DFT results

1. (100)-oriented Nb7 Ta1 surface [I4/mmm], 6.9 Å film: hybrid DFT (HSE06) calculated band gap 0.00 eV
2. F2 K1 O2 P1 [Pnma]: PBEsol+D3(BJ) (remark: doubtful: it includes the strain energy of another functional's geometry) formation energy -2.58 eV per atom
3. Nb8As3P5 [Cmm2], neutral Nb vacancy (site 3 of 5), 32-atom cell: HSEsol density of states within about 0.4 eV of the Fermi level 0.303 states/eV per atom
4. (110)-oriented Pb3 S2 Se2 Sn1 surface [P4/mmm], 14.9 Å film: DFT-PBEsol electron affinity 3.84 eV